At the r²SCAN+rVV10 level, wurtzite AlN with Zn on 8.33% of the cation sites and Ti on 8.33% of the cation sites ((0001) film at 0% biaxial strain, one quasi-random Al40Zn4Ti4N48 cell) (remark: this method missed its lab check) shows an optical permittivity perpendicular to c of 4.70 and an optical permittivity along c of 5.10.

At the DFT (LDA) level, wurtzite-structure AlN with 6.25% anion-site occupancy by oxygen and 2.08% charge-compensating metal-site vacancies (epitaxial (0001) film, in-plane biaxial strain of -1%, Al47N45O3 supercell) (remark: the same calculation in r2SCAN+rVV10 missed its lab check) shows an optical permittivity perpendicular to c of 4.32 and an optical permittivity along c of 4.54.